Al3 Ru2 (space group I4/mmm), N substituting for Al in an off-center position, the 2a Al site | PBEsol (remark: it's magnetic in only some functionals) | m_loc(N defect), sign relative to the total moment of the cell 0.00 μB